Simulation summary

r2SCAN meta-GGA predicts that Sc4CN [P2/m] has a formation energy of -0.99 eV per atom.
r2SCAN meta-GGA predicts that ZnZr6N4 [Cmcm] has a compression modulus of 194 GPa.
r2SCAN meta-GGA gives Al15RhGe16O48 [P312] a crystallographic density Dx of 4.31 g cm⁻³, an energy relative to competing phases of 61 meV/atom and an E_coh per atom of 5.60 eV per atom.
r2SCAN meta-GGA predicts that the (20-1) surface of Zr4BN2 [C2/m] has an E_vac − EF of 3.19 eV.
r2SCAN+rVV10 predicts that Sc8CoNi2 [C2/m] has a crystallographic density Dx of 4.21 g cm⁻³, an energy relative to competing phases of 2 meV/atom, an E_coh per atom of 4.64 eV per atom and a N(EF) of 0.80 per eV per atom.
r2SCAN, against HSE06's band edges gives interstitial Co in Al2SnO4 [Ama2] a donor level below the CBM of 1.38 eV, an acceptor ionization energy of 3.82 eV and an ionisation energy of the defect's deepest level with respect to the closer band edge of 1.59 eV.
band alignment in G0W0 (on r2SCAN's bands) gives the (001) surface of Sn3WO6 [C2/c] a G0W0 ionization potential of 6.99 eV and a G0W0 electron affinity of the most stable surface of 3.78 eV.
TASK predicts that Cu2MoO5 [C2/m] has a calculated TASK lowest direct band gap minus fundamental band gap of 0.08 eV.
r2SCAN meta-GGA gives the (110) surface plane of B2 MnNi [Pm-3m] (remark: on (110), next to Mn and Ni) an EFS(CH4 dissociation, adjacent fragments, r²SCAN) of -0.35 eV.
r2SCAN meta-GGA gives Ca7NbSi2N9 [P21/m] a compression modulus of 108 GPa.
r2SCAN meta-GGA gives ReSi23O48 [P1] an average volume per atom of 23.4 Å³/atom.
r2SCAN meta-GGA gives thortveitite-type scandium pyrogermanate a Wulff shape elongation of 1.11, an ECS flatness of 1.348, a surface area fraction of the dominant form on the equilibrium crystal shape of 42 %, an area-averaged γ of the equilibrium crystal shape (ECS) of 1.11 J m-2, a formation energy of a 5-nanometer particle of -2.645 eV per atom and a sphericity of the equilibrium crystal shape of 0.90.
a fit to the RPA's screening (on r2SCAN's bands) gives BaMg2O3 [Immm] a screening parameter μ of 1.39 Å⁻¹.
r2SCAN meta-GGA predicts that the (01-12) surface of YScO2 [R-3m] has a r2SCAN energy change on adsorption of H2 without dissociation of -0.10 eV.
r2SCAN meta-GGA gives DyCd4 [Imma] an elastic shear modulus of 20 GPa and a modulus of elasticity in tension of 54 GPa.
r2SCAN meta-GGA predicts that LiSrBi [Pnma] has an elastic shear modulus of 25 GPa and a modulus of elasticity in tension of 59 GPa.
r2SCAN meta-GGA predicts that the (111) surface plane of Cu2As [P4/nmm] has an E_surf of 0.81 J m-2.
r2SCAN+rVV10 gives CuAl3P2Se2 [P-4m2] an effective mass of electrons of 0.45 m₀.
r2SCAN meta-GGA gives Ti3Rh5 [Pbam] an elastic shear modulus of 77 GPa and a modulus of elasticity in tension of 206 GPa.
r2SCAN+rVV10 gives La5As4Se [Immm] a crystallographic density Dx of 6.11 g cm⁻³, an energy relative to competing phases of 4 meV/atom, an E_coh per atom of 5.57 eV per atom and a N(EF) of 0.23 per eV per atom.
r2SCAN meta-GGA gives AuAl31O48 [R3] an average volume per atom of 8.6 Å³/atom.
r2SCAN meta-GGA predicts that BaSn3O4 [P-62c] has a shallow-donor binding energy in the hydrogenic effective-mass approximation of 62.8 meV, an effective Bohr radius of a hydrogenic donor of 9.1 angstrom and a static dielectric constant for point-charge screening of 12.6.
r2SCAN+rVV10 predicts that Hg7Cd8OsTe8S8 [P1] has a compression modulus of 48 GPa.
r2SCAN+U gives Ga4V2O9 [C2/m] an average volume per atom of 10.8 Å³/atom.
r2SCAN meta-GGA predicts that Sc4C3 [I-43d] (without spin polarization) has a crystallographic density Dx of 3.84 g cm⁻³ and an E_coh per atom of 6.21 eV per atom.
r2SCAN+rVV10 predicts that AcSBr [P21/c] has a magnetic moment of 0.00 μB per atom.
r2SCAN+rVV10 predicts that BaCa2Ga2Al3 [P63/mmc] has a magnetic moment of 0.00 μB per atom.
r2SCAN meta-GGA gives Ta2InC [P63/mmc] an average volume per atom of 15.5 Å³/atom.
HSE06 hybrid DFT gives LiAlTe2 [I-42d] a calculated min. direct gap of 3.12 eV, a crystallographic density Dx of 4.00 g cm⁻³ and an energy relative to competing phases of -54 meV/atom.
r2SCAN meta-GGA gives MgCdS2 [P-4m2] a formation energy of -1.23 eV per atom.
HSE06 with spin-orbit coupling where it matters, at 300 K predicts that Sc2In4O9 [P-3c1] has a HSE06 electron DOS mass of 0.32 m₀.
r2SCAN+rVV10 predicts that Hf3Se4 [P63/m] has a formation energy of -1.39 eV per atom.